DFT results

Calculations on Be7Pd4Si in P-3m1 with DFT-PBEsol yield a logarithmic mean energy of the phonons that couple of 15.6 meV, a London penetration depth without defects of 55 nm, a coherence length without defects of 425 nm, a spread of the superconducting gap over the Fermi surface of 64 % and a product of λ and the phonons' mean square energy of 590 meV². With DFT-r2SCAN, we obtain for ZrSc3N3 in Cm (spin-orbit: if heavy) a logarithmic mean energy of the phonons that couple of 38.0 meV and a product of λ and the phonons' mean square energy in r2SCAN, with any correction for spin-orbit coupling of 631 meV².